Calculated properties

- Ga2AlNP2 [Imm2], -2% biaxial strain in the (001) plane: PBEsol on HSE06 bands + SOC (remark: doubtful) hole mobility at 300 K (in the strained plane, on average) 217.8 cm²/(V s)